First-principles data

Ti3HfCN3 (space group Pm-3m, #221), Zr incorporated on the Hf sublattice (ZrHf), 1 in every 4 substituted
functional: hybrid DFT (HSE06)
near-Fermi-level density of states (DOS, window half-width ≈ 0.4 eV): 0.311 states/eV per atom

TiSi2-type titanium digermanide(001) surface, film 8.7 angstroms in thickness
functional: WC
calculated E_gap: 0.0 eV
measured: bulk TiGe2 (Fddd): band gap = 0 eV (metallic, no gap)

SrBeSbH(11-20) surface (space group P3m1, #156), film 16.8 angstroms in thickness
functional: hybrid DFT (HSE06)
calculated direct band gap: 2.158 eV

Pd2CoCuIn8 (space group I4/mmm, #139)
functional: DFT (r2SCAN)
density: 8.296 g/cc
mean nearest-neighbor separation: 2.686 Å
a-axis lattice constant: 6.297 Å
unit cell dimension c: 12.66 Å
average nearest-neighbor distance around Co (CN = 8): 2.663 Å
average nearest-neighbor distance around Cu (CN = 8): 2.739 Å

K2NaNbSe4 (space group I-42m)
functional: HISS
me*: 0.86 m_0

W4NiIr5Co6 (space group Cmc21, #36), distant dopant pair
functional: hybrid DFT (HSE06)
near-Fermi-level density of states (DOS, window half-width ≈ 0.4 eV): 0.328 states/eV per atom
spin polarisation in the vicinity of the Fermi level: 37.13 %
total spin magnetic moment of the cell: 18.36 Bohr magnetons
largest atomic spin magnetic moment: 1.972 Bohr magnetons

2H-TaS2 (space group P63/mmc)
functional: DFT (r2SCAN)
remark: doubtful: the cell's symmetry or starting geometry may have kept it from a lower structure
near-Fermi-level density of states (DOS, window half-width ≈ 0.4 eV): 0.611 states/eV per atom

Pt4S3Te5 (space group P3m1, #156), neutral S monovacancy (VS) (site 1 of 3), supercell of 36 atoms
functional: HSE06+D3(BJ)
near-Fermi-level density of states (DOS, window half-width ≈ 0.4 eV): 0.300 states/eV per atom

PtSi (platinum silicide) (space group I4/mcm, #140), (110) slab, film 11.6 angstroms in thickness
functional: DFT (r2SCAN)
surface energy σ: 1.0 J/m2

CoCu2Al3(11-20) surface (space group P3m1, #156), film 4.1 angstroms in thickness
functional: DFT (r2SCAN)
surface energy σ: 1.5 J/m2

NiAl5 (space group P4/mmm, #123)
functional: HLE17
calculated E_gap: 0.0 eV

Bi2Te3-type indium(III) telluride, Nb incorporated on the In sublattice (NbIn), 1 in every 14 substituted
functional: DFT (LDA)
remark: doubtful: it includes the strain energy of another functional's geometry
substitutional energy: 0.2 eV

CaCoF4 (space group I41/a, #88)
functional: DFT (r2SCAN)
largest atomic spin magnetic moment: 2.650 Bohr magnetons

Mg4Au2In(10-11) surface (space group R-3m, #166), film 11.9 angstroms in thickness
functional: rev-vdW-DF2
remark: doubtful: it includes the strain energy of another functional's geometry
surface energy σ: 0.9 J/m2

RhTe6Br3 (space group R-3c, #167), Se incorporated on the Br sublattice (SeBr), 1 in every 12 substituted
functional: rVV10
remark: doubtful
total spin magnetic moment of the cell: 0.499 Bohr magnetons
largest atomic spin magnetic moment: 0.084 Bohr magnetons

La3CSb (space group P63/mmc, #194)
functional: hybrid DFT (HSE06)
remark: doubtful: it includes the strain energy of another functional's geometry
heat of formation: -0.7 eV/atom